First-principles data

## zinc diazide (Zn(N3)2) [P21/c], (012) facet
r²SCAN+rVV10 results
surface energy: 0.27 J/m²

## Cu3Pd4(20-3) surface [C2/m]
r2SCAN meta-GGA results
surface energy: 1.55 J/m²